First-principles data

ordered FeSn0.5Ge0.5 (P-6m2, no. 187), Ga_{Sn} (site 3 of 3), 16.7% Ga
functional: optB88-vdW
density of states N(E) averaged over approximately EF ± 0.4 eV: 0.774 states/eV per atom
degree of spin polarisation around EF: -47.35 %
total magnetic moment per cell: 17.57 μ_B
largest on-site spin moment: 1.557 μ_B